r2SCAN gives Ba(N3)F (P63/mmc) a magnetic moment of 0.00 μB per atom. PBEsol predicts that alpha-GaGeTe has a magnetic moment of 0.00 μB per atom.